Computed values

At the PBEsol level, a (110) surface slab of YAlSi (~7 Å thick, indexed on the ordered crystal's axes) shows a density of states within about 0.2 eV of the Fermi level of 0.453 states/eV per atom.